Calculated properties

formula; symmetry; case; theory; remark; result
SiH3(NEt2) adsorbed on hydroxylated monoclinic ZrO2(-111), with 4.5 bridging OH per nm²; -; 0.75 intact molecules per nm²; ωB97M-V//r2SCAN+rVV10; "not checked against measurements; a bond of the surface opens"; adsorption energy (negative if bound) -1.99 eV
clean Si(001)-2×1, with its top three layers of Ge; -; reaction SiH3CH3(g) → SiH2CH3* + H* (dissociative adsorption) at the two atoms of one dimer (bare Ge and bare Ge), 2.36 nm² cell; transition-state theory on r2SCAN+rVV10; this method missed its lab check on barriers; "lg(k/s⁻¹), adsorbed state → TS, at 800 °C 9.8; lg(k/s⁻¹), adsorbed state → TS, at 1000 °C 10.2"
gas-phase dissociative electron attachment e⁻ + SnHEt3 → SnEt3 + H⁻; -; -; ωB97M-V//ωB97X-D3(BJ); not checked against measurements; minimum energy thermochemically required for the reaction at 0 K 2.45 eV
a-HfO2/a-In2O3 interface with a nearby oxygen vacancy; -; a-In2O3, 1.6 Å from interface 2, 4-In-bonded site, EF at a-In2O3 VBM, chemical potential from the O2 molecule; HISS; "one site in one model; not checked against measurements"; defect formation energy in charge state 0 4.38 eV
InN; -; Sn-on-In substitution, direction-averaged, q = +1, n_def = 1e20 cm⁻³, carrier-phonon scattering not included; PBEsol (partly with r2SCAN force constants) + T-matrix and Boltzmann transport; "the same calculation in r2SCAN missed its lab check on dopants that give free carriers; the host's gap nearly or wholly closes in this functional"; LTC at room temperature with the defect modelled solely by its mass difference ΔM 112 W/m-K
ligand exchange reaction [Ce(H2O)8]³⁺ + C2H4NO2⁻ → [Ce(C2H4NO2)(H2O)7]²⁺ + H2O in water; -; ligand, in any protonation state: glycinate; ωB97M-V/SMD//B3LYP-D4 with 12 explicit outer waters; "this method missed its lab check; the method's mean absolute error on like measurements is 1.8 log units"; "log10 of the complex formation constant at 25 °C 5.9; ΔG°_rxn(25 °C) -33.8 kJ/mol"
monoclinic HfO2; P21/c; N on O's site next to interstitial H, on the O site with 3 Hf neighbours at a mean 2.08 Å, net spin 1 μB at charge +3 and 0 μB at charge +2, in a metastable form at charge +2; r²SCAN; "one charge is never the lowest (negative U); it has rearranged away from the named sites; the pair isn't bound at some charges; such values missed their lab check"; "1D effective phonon energy ħΩ, charge +3, +3/+2 CCD 22 meV; E_rel (q = +2, from the q = +3 geometry) 1.27 eV; Huang–Rhys factor in charge state +2, starting from the geometry of charge state +3 45; 1D effective phonon energy ħΩ, charge +2, +3/+2 CCD 24 meV; emission FWHM at 0 K for electron capture in charge state +3 0.44 eV"
gaseous C5F12; -; name: perfluoropentane; ωB97X-D3(BJ); -; "Hirshfeld partial charge on each fluorine atom -0.07 e; lowest Hirshfeld partial charge on any C atom 0.13 e; most positive Hirshfeld charge on a single C atom 0.22 e"
Rh(211) with adsorbed HCHO; -; -; detailed balance with unit sticking on rev-vdW-DF2; this method missed its lab check on binding energies; "desorption rate constant at 200 °C, log10(k/s⁻¹) 1.8; desorption rate constant at 300 °C, log10(k/s⁻¹) 4.4; desorption rate constant at 400 °C, log10(k/s⁻¹) 6.1"
(0001) surface of AlN, three quarters of its topmost aluminum atoms capped by NH2 and the remainder by NH3, following adsorption of 6.0 HF per square nanometer; -; 1.00 nm² surface cell; r2SCAN+rVV10; the polar slab has an unscreened field; "Q_Bader (mean, before modification) of surface N that ends up bonded to 1 added H -1.52 e; Q_Bader (mean, after modification) of surface N bonded to 1 added H -1.45 e"
polar orthorhombic (Pca21) ZrO2 with Si on 6.25% of the cation sites; -; (001) film at -2% biaxial strain, one quasi-random Zr30Si2O64 cell, uniform polarization reversal through the tetragonal structure; GGA-PBEsol; "the same calculation in r2SCAN+rVV10 missed its lab check; real films switch at far lower fields"; "intrinsic coercive field from the maximum slope of the switching path, forward 15.3 MV/cm; intrinsic coercive field for backward switching, from the steepest slope of the energy path 10.9 MV/cm"
reaction Ti(N(CH3)2)4* → Ti(N(CH3)2)3* + N(CH3)2* on Si-terminated C54-TiSi2(111) precovered with 8.8 Si per nm²; -; surface cell area 1.82 nm²; harmonic transition-state theory on optB88-vdW//rev-vdW-DF2; "the same calculation in rev-vdW-DF2 missed its lab check on clean surfaces' barriers; the barrier may be far too high, as the path may not begin at the reactant's lowest pose; the search may have missed a lower arrangement of the layer; DFT didn't follow the whole path"; "decadic logarithm of the forward rate coefficient in s⁻¹ at 200 °C 6.0; decadic logarithm of the forward rate coefficient in s⁻¹ at 300 °C 7.3; decadic logarithm of the forward rate coefficient in s⁻¹ at 400 °C 8.3; log10 of the reactive sticking probability at 300 °C 0.0"
dissociation of adsorbed CH3I into adsorbed CH3 and I on the Co/Si-terminated CoSi(100) surface; -; -; rev-vdW-DF2; -; "dTS(C-I), breaking bond 2.61 Å; magnitude of the TS imaginary frequency with the slab atoms held fixed 345 cm⁻¹; net adsorbate charge at the transition state from Bader analysis -0.13 e; zero-point energy contribution to the forward activation barrier -0.06 eV"
the aqueous equilibrium [Bi(H2O)8]³⁺ + C2H3O2⁻ ⇌ [Bi(C2H3O2)(H2O)6]²⁺ + 2 H2O; -; ligand, in any protonation state: acetate; ωB97M-V/SMD//B3LYP-D4 with 12 explicit outer waters; "this method missed its lab check; the method's mean absolute error on like measurements is 1.8 log units; a structure keeps a stray imaginary mode"; "log10 of the complex formation constant at 25 °C 4.3; ΔG°_rxn(25 °C) -24.4 kJ/mol"
NiPdGe; #129; relaxed using the r2SCAN functional; r2SCAN + spin-orbit coupling + Boltzmann transport with a constant mean free path; "the same calculation in r2SCAN missed its lab check; the mean Hall coefficient's sign depends on the scattering that is assumed"; "ordinary low-field Hall coefficient RH for B ∥ a at 295 K (negative for electrons) -7.52 ×10⁻¹⁰ m³/C; initial slope dρ_H/dB of the ordinary Hall resistivity at 295 K for B ∥ c (negative if electron-like) -2.98 ×10⁻¹⁰ m³/C; direction-averaged initial slope dρ_H/dB of the ordinary Hall resistivity at 295 K (negative if electron-like) -6.01 ×10⁻¹⁰ m³/C"
NH2 on NH-precovered Ir(111) (5.8 NH/nm²); -; surface cell area 1.03 nm²; RPBE//rev-vdW-DF2; the same calculation in rev-vdW-DF2 missed its lab check on clean surfaces; "formation energy ΔEf with respect to gaseous NH3 and H2 0.76 eV; change in adsorbate binding energy from the clean surface (positive = weakened, negative = strengthened) 0.68 eV"